Calculated properties

We ran DFT (r2SCAN) on GaAs (space group F-43m) (tensile loading in the [111] direction, uniaxial stress state) and found that its shortest Ga-As distance (among the unstrained crystal's neighbours, at the highest stress) is 2.47 Å and its longest Ga-As distance (among the unstrained crystal's neighbours, at the highest stress) is 2.81 Å.